{"formula": "rhombohedral Al2CS", "sg": "R3m", "case": "[11-20] axis strained uniaxially by -1%", "xc": "GLLB-SC", "calculated band gap [eV]": 1.9}
{"formula": "trigonal CrMoN2", "sg": "P-3m1", "case": "biaxially strained by -1.2% in the (0001) plane", "xc": "WC", "remark": "doubtful", "density of states within about 0.2 eV of the Fermi level [states/eV per atom]": 0.665, "mean Fermi velocity [10⁵ m/s]": 4.515}